First-principles data

Compound; Symmetry; Method; Result
tetragonal Rb5Br4F; I4; r2SCAN+rVV10; "nearest-neighbour Rb–F distance 2.73 Å; nearest-neighbour Rb–Br distance 3.29 Å"
CsRbSnF4; I4mm; r2SCAN+rVV10; cell volume per atom 22.8 Å^3/atom